DFT results

Task: estimate the r²SCAN ΔSCF on r²SCAN+rVV10 geometries result for a surface Ga atom (bonded to 5 O, and to O of the adsorbate; 1.8 Å below the adsorbate-free surface's top heavy atom) beside the adsorbed product of the step O-GaEt2* + N2O → O-GaEt(OEt)* + N2 (earlier: GaEt3 binds at O-H and loses Et as C2H6) on hydroxylated (010) face of beta-Ga2O3 bearing 5.8 terminal and 5.8 bridging OH groups per square nanometer (coverage 0.73 per nm²) (remark: its lab check passed, but had no case like this; the product may have lower forms).
Answer: Ga 2p3/2 binding energy shift relative to the substrate peak -0.15 eV, Ga 2p3/2 initial-state shift vs. the substrate line -0.33 eV and screening component of the substrate-referenced gallium 2p3/2 binding-energy shift 0.18 eV

Q: What does B3LYP-D4/C-PCM give for the third TS in the Hf-O bond-breaking reaction between HF2⁻(aq) and the HfO2 model cluster Hf(OH)3-OHf(OH)3 (3 further explicit waters, etchant at 1 mol/L, a path on which the metal first binds the new group; at this point: Hf-O breaks)?
A: The length of the Hf–O bond to the leaving group is 3.124 Å and the unsigned wavenumber of the imaginary mode is 91 cm-1.